Computed values

anatase TiO2, +3% biaxial strain in the (001) plane
functional: DFT-PBEsol
strain normal to the (001) plane: -3.919 %

NiCuAl2 in P4/mmm, +2.4% biaxial strain in the (001) plane
functional: DFT-PBEsol
remark: doubtful
strain normal to the (001) plane: -3.225 %

ZrNbCN in P4/mmm, +1% biaxial strain in the (001) plane
functional: DFT-PBEsol
strain normal to the (001) plane: -0.294 %

CeCu2Ge2 in I4/mmm, #139, +0.75% biaxial strain in the (001) plane
functional: DFT-PBE
strain normal to the (001) plane: -0.754 %

NbN in I4_1md, #109, -2.25% biaxial strain in the (001) plane
functional: DFT-PBE
strain normal to the (001) plane: 1.079 %

tetragonal perovskite SrZrO3, +2.4% biaxial strain in the (001) plane
functional: DFT-PBEsol
strain normal to the (001) plane: -1.142 %

Sc4CuAgAl2 in P4/mmm, #123, +2% biaxial strain in the (001) plane
functional: DFT (LDA)
strain normal to the (001) plane: -2.753 %

Ba2ZrTiO6 in P4/mmm, #123, -0.75% biaxial strain in the (001) plane
functional: DFT-PBE
strain normal to the (001) plane: 0.487 %

Ta5NbSb2 in P-4m2, +1% biaxial strain in the (001) plane
functional: DFT (r2SCAN)
strain normal to the (001) plane: -0.549 %

In4P2AsSb in P-4m2, #115, -1.5% biaxial strain in the (001) plane
functional: DFT-PBEsol
strain normal to the (001) plane: 1.640 %

Sr2TiRuO6 in P4/mmm, +3% biaxial strain in the (001) plane
functional: DFT-PBE
strain normal to the (001) plane: -1.541 %

rutile SnO2 in P4_2/mnm, #136, +0.5% biaxial strain in the (001) plane
functional: DFT-PBE
strain normal to the (001) plane: -0.339 %

lithium formate monohydrate (LiCH3O3), -1.5% biaxial strain in the (001) plane
functional: PBE+D3(BJ)
strain normal to the (001) plane: 1.190 %